Simulation summary

r2SCAN run on C5Ca4Ni3 (space group No. 12), single hafnium impurity atom (remark: it replaces Ca) finished: dissolution energy at saturation = 2.35 eV, volume change ΔV = -6.8 Å³ per solute atom, μ_solute = 0.2 Bohr magnetons
r2SCAN run on Nb3Se4 (space group No. 176), single molybdenum impurity atom (remark: it replaces Nb) finished: dissolution energy at saturation = 0.09 eV, volume change ΔV = -1.7 Å³ per solute atom